When CPN3 in R-3c is calculated with r2SCAN+rVV10, the density is 4.09 g/cm³, the energy above competing phases is 341 meV/atom and the cohesive energy is 5.05 eV/atom.

When CaSn$_{2}$P$_{2}$ in P$\bar{3}$m1, #164 is calculated with r2SCAN, the density is 4.28 g/cm³, the cohesive energy is 3.65 eV/atom and the states at Fermi level is 0.028 per eV per atom.

When LaTi2N3 in I4/mmm is calculated with r2SCAN, the density is 5.88 g/cm³, the energy above competing phases is 239 meV/atom, the cohesive energy is 6.18 eV/atom and the states at Fermi level is 0.73 per eV per atom.

When RhAu$_{3}$Sb$_{2}$ in P2$_{1}$/m, #11 is calculated with r2SCAN+rVV10, the density is 12.81 g/cm³, the energy above competing phases is 158 meV/atom, the cohesive energy is 3.91 eV/atom and the states at Fermi level is 0.31 per eV per atom.

We ran r2SCAN on thallium(I) orthosilicate in P4$_{2}$/n, #86 and found that its density is 8.20 g/cm³, its energy above competing phases is 57 meV/atom and its cohesive energy is 4.17 eV/atom.

When EuTa$_{2}$S$_{6}$ in P$\bar{3}$1m, #162 is calculated with r2SCAN, the density is 5.40 g/cm³, the energy above competing phases is 34 meV/atom and the cohesive energy is 5.35 eV/atom.

We ran r2SCAN on Co$_{3}$Ni in Pm$\bar{3}$m, #221 and found that its density is 9.15 g/cm³, its energy above competing phases is 12 meV/atom, its cohesive energy is 4.69 eV/atom and its states at Fermi level is 0.72 per eV per atom.

When BaZrNbSe$_{5}$ in P$\bar{1}$, #2 is calculated with r2SCAN, the density is 5.11 g/cm³, the energy above competing phases is 29 meV/atom, the cohesive energy is 4.92 eV/atom and the states at Fermi level is 0.07 per eV per atom.

When AlMo$_{5}$O$_{9}$ in P$\bar{3}$, #147 is calculated with r2SCAN+U, the density is 6.32 g/cm³ and the energy above competing phases is 29 meV/atom.

We ran r2SCAN+rVV10 on RuNbO$_{5}$ in Cc, #9 and found that its density is 5.78 g/cm³, its energy above competing phases is 33 meV/atom and its cohesive energy is 5.93 eV/atom.

When NiZrF6 in R-3 is calculated with r2SCAN+U, the density is 3.82 g/cm³ and the energy above competing phases is 19 meV/atom.

We ran r2SCAN on CsK$_{2}$LiGe$_{3}$Si in Pnma, #62 and found that its density is 3.09 g/cm³, its energy above competing phases is 5 meV/atom and its cohesive energy is 2.82 eV/atom.

We ran r2SCAN+rVV10 on Sc$_{2}$S$_{5}$ in P$\bar{1}$, #2 and found that its density is 2.70 g/cm³, its energy above competing phases is 46 meV/atom, its cohesive energy is 4.94 eV/atom and its states at Fermi level is 0.06 per eV per atom.

When InAlSn3N4 in P3m1 is calculated with r2SCAN+rVV10, the density is 6.19 g/cm³, the energy above competing phases is 233 meV/atom, the cohesive energy is 4.18 eV/atom and the states at Fermi level is 0.21 per eV per atom.

We ran r2SCAN on ZrMnFe in Cmcm, #63 and found that its density is 7.31 g/cm³, its energy above competing phases is 63 meV/atom, its cohesive energy is 4.65 eV/atom and its states at Fermi level is 0.95 per eV per atom.

We ran r2SCAN on Rb$_{2}$CuVO$_{4}$ in P2$_{1}$/c, #14 and found that its density is 3.97 g/cm³, its energy above competing phases is 33 meV/atom and its cohesive energy is 4.74 eV/atom.

We ran r2SCAN+rVV10 on MgAs2O6 in P-31m and found that its density is 5.06 g/cm³, its energy above competing phases is -70 meV/atom and its cohesive energy is 4.62 eV/atom.

We ran r2SCAN on Nb$_{2}$Cu$_{2}$B in Cm, #8 and found that its density is 8.34 g/cm³, its energy above competing phases is 66 meV/atom, its cohesive energy is 5.67 eV/atom and its states at Fermi level is 0.37 per eV per atom.

We ran r2SCAN+rVV10 on CaYNTe in R3m, #160 and found that its density is 5.22 g/cm³, its energy above competing phases is 396 meV/atom and its cohesive energy is 5.05 eV/atom.

We ran r2SCAN+rVV10 on Ni$_{3}$Ga$_{2}$Sb$_{4}$ in P2$_{1}$/m, #11 and found that its density is 7.96 g/cm³, its energy above competing phases is 40 meV/atom, its cohesive energy is 3.79 eV/atom and its states at Fermi level is 0.35 per eV per atom.

When ZnSc$_{2}$CrO$_{6}$ in P$\bar{1}$, #2 is calculated with r2SCAN+U, the density is 4.21 g/cm³ and the energy above competing phases is 88 meV/atom.

We ran r2SCAN+rVV10 on Bi2Mg8Te5 in P3m1 and found that its density is 4.35 g/cm³, its energy above competing phases is 34 meV/atom and its cohesive energy is 2.90 eV/atom.

When IrP2O5 in C2/m is calculated with r2SCAN+rVV10, the density is 5.28 g/cm³, the energy above competing phases is 157 meV/atom and the cohesive energy is 5.35 eV/atom.

We ran r2SCAN+rVV10 on PdCrSe$_{3}$ in P3, #143 and found that its density is 6.48 g/cm³, its energy above competing phases is 33 meV/atom, its cohesive energy is 3.82 eV/atom and its states at Fermi level is 0.33 per eV per atom.